formula; space group; system; theory; result
orthorhombic TiRu2Ni2Al3; Amm2, no. 38; Co_Ru defect, dopant: Co, 12.5%; SOGGA11; density of states within about 0.4 eV of the Fermi level 0.512 states/eV per atom
tetragonal Ba4Sr4Ca5(100); I4/m, no. 87; thickness t = 22.2 Å; r2SCAN; surface energy 0.37 J/m²